Computed values

r2SCAN+SOC predicts that a (010)-oriented surface of La-Ru-Ir compound La4RuIr [Cmmm] (d_slab = 14.2 Å) has a density of states within about 0.2 eV of the Fermi level of 0.745 states/eV per atom.
r2SCAN predicts that the Ru-Pt-Au compound RuPt2Au [R-3m] has a density of states within about 0.2 eV of the Fermi level of 1.006 states/eV per atom and a mean Fermi velocity of 4.300 10⁵ m/s.
PBEsol gives a (100)-oriented surface of ZrPt2Si2 (zirconium platinum silicide) [P4/nmm] (d_slab = 5.8 Å) a density of states within about 0.2 eV of the Fermi level of 0.691 states/eV per atom.
AM05 predicts that a (101)-oriented surface of BaLa2O2 (barium lanthanum oxide) [I4/mmm] (d_slab = 12.2 Å) has a density of states within about 0.2 eV of the Fermi level of 0.929 states/eV per atom.
r2SCAN predicts that the (11-20) surface of SrAuAs [P-6m2] (11.0 Å film) has a density of states within about 0.2 eV of the Fermi level of 0.164 states/eV per atom.
r2SCAN gives a (0001)-oriented film of Sc-Zr compound Sc3Zr (around 8 angstroms thick, outermost scandium swapped out for hafnium) a density of states within about 0.2 eV of the Fermi level of 1.742 states/eV per atom.
HSEsol predicts that the (010) surface of WMo2Ge6 [Immm] (12.3 Å film) has a density of states within about 0.2 eV of the Fermi level of 0.324 states/eV per atom.
HSEsol predicts that a (001)-oriented surface of Pd-Cu-In compound Pd8Cu2In [C2/m] (d_slab = 11.8 Å) has a density of states within about 0.2 eV of the Fermi level of 0.453 states/eV per atom.
PBEsol+SOC gives the (111) surface of NbW [Fd-3m] (7.4 Å film) a density of states within about 0.2 eV of the Fermi level of 1.041 states/eV per atom.
HSE06 predicts that a (110) film of LaCu2 (about 13 Å thick, with Au for the outermost Cu) has a density of states within about 0.2 eV of the Fermi level of 0.535 states/eV per atom.
r2SCAN+rVV10 predicts that VSiSb [P4/nmm] has a density of states within about 0.2 eV of the Fermi level of 0.198 states/eV per atom.
r2SCAN predicts that a (100)-oriented surface of W-Ag compound W7Ag [Cmmm] (d_slab = 6.3 Å) has a density of states within about 0.2 eV of the Fermi level of 0.771 states/eV per atom.
PBEsol predicts that a (001)-oriented surface of monoclinic Co2NiSe4 (d_slab = 15.8 Å) has a density of states within about 0.2 eV of the Fermi level of 0.871 states/eV per atom.
HSE06 predicts that a (10-11)-oriented surface of Cu2HfP2 (copper hafnium phosphide) [P-3m1] (d_slab = 8.6 Å) has a density of states within about 0.2 eV of the Fermi level of 0.320 states/eV per atom.
WC predicts that a (111)-oriented surface of Cu3Si (copper silicide) [Pm-3m] (d_slab = 10.4 Å) (remark: doubtful) has a density of states within about 0.2 eV of the Fermi level of 0.358 states/eV per atom.
optB86b-vdW predicts that a (110)-oriented surface of Au-Sn compound AuSn4 [I41/a] (d_slab = 8.8 Å) has a density of states within about 0.2 eV of the Fermi level of 0.455 states/eV per atom.